crystal & space group & system & method & remark & result \\
\hline
clean (001)-oriented C54 TiSi2 surface & - & surface Ti atom (bonded to 6 Si, and to N of the adsorbate; 0.1 Å below the adsorbate-free surface's top heavy atom) beside reacted NO (split into N (on Si and Ti) and O (on Si and Ti)), adsorbate coverage of 0.64 per nm² & r2SCAN on r2SCAN+rVV10 geometries & the thin slab distorts; the surface is metastable, as it has a lower form; other products may be lower & initial-state Bader charge of Ti (no core hole) 1.26 e; final-state partial charge on Ti from Bader analysis, including the charge of the core hole 0.87 e \\
InRuSc2 & P4/mmm, #123 & single-crystalline, (101) top surface, in-plane current with I ⟂ [010], specularity parameter p = 0 at all surfaces & r2SCAN + a Boltzmann size-effect model & not checked against measurements; its bulk resistivity comes from a calculation that missed its lab check & electrical resistivity as a 5 nm thin film at 295 K 28.2 micro-ohm cm; electrical resistivity as a 10 nm thin film at 295 K 19.5 micro-ohm cm; electrical resistivity as a 20 nm thin film at 295 K 14.8 micro-ohm cm \\